1. clean Ru(0001), band of the bend of CH bonded to two C and two Ru (mixed with the bend of CH bonded to two C and Ru; the highest in wavenumber of 3 such; one mode per cell) at the reacting site after the step RuCp2 → C10H9Ru* + H* (RuCp2 dissociates at a C-H bond of a ring), in-plane cell area of 1.0 nm²: r2SCAN+rVV10 (remark: not checked against measurements; the product may have lower forms) infrared intensity (per cell, field normal to the surface) 0.0 km/mol
2. β-Si3N4(0001) with 6.0 NH2 and 6.0 NH per nm², band of the scissor of CH2 bonded to two C (one mode per cell) at the reacting site after the step N-H* + Ru(EtCp)(dmpd) → N-Ru(EtCp)* + Hdmpd (dmpd = 2,4-dimethylpentadienyl), 1.5 nm² cell: GGA-PBEsol (remark: not checked against measurements; the product may have lower forms; rough, from few k-points) infrared intensity (per cell, summed over both in-plane directions) 3.8 km/mol